Computed values

## hexagonal InTe (P6₃/mmc), isolated sheet, N = 3 layers
PBE+D3 results
electron affinity (EA): 4.11 eV

## NaCr2S4 (P2/m)
DFT-PBE results
density of states N(E) averaged over approximately EF ± 0.2 eV: 0.711 states/eV per atom
spin polarisation near the Fermi level: 97.77 %
largest local spin magnetic moment μ_spin: 2.477 Bohr magnetons

## hexagonal NbTa₂N₃ (P6̄), neutral vacancy on the Nb sublattice (V_Nb), 36-atom host supercell
DFT-PBE results
density of states N(E) averaged over approximately EF ± 0.4 eV: 0.199 states/eV per atom

## RuAl2 (I4/mmm), (110) surface, 4.4 Å film
DFT-PBEsol results
surface energy per unit area: 2.01 J/m^2

## monoclinic ordered Sn₀.₅Si₀.₅SSe (C2)
PBE0@PBE results
calculated band gap Eg: 3.27 eV

## rhombohedral Ga₄In₃P₂As₅ (R3m), substitutional Te on the As site (Te_As) (site 3 of 5), 6.67% Te-doped
DFT-r2SCAN results
lattice parameter a: 4.129 Å
cell length c: 70.78 Å
⟨d⟩ from the doped site to its 4 NNs: 2.773 Å
relative variation of the volume per atom: 2.056 %

## ordered NbAs₁.₅P₀.₅, (010) slab, film thickness ~8 Å, plane indexed on the ordered lattice, Bi replacing the outermost As atoms
rev-vdW-DF2 results
density of states N(E) averaged over approximately EF ± 0.2 eV: 0.510 states/eV per atom

## trigonal SbPbAsO₆ (P312), (112̄0) surface plane, 7.8 Å slab
MACE-MPA-0 (machine-learned potential) results
surface energy per unit area: 0.75 J/m^2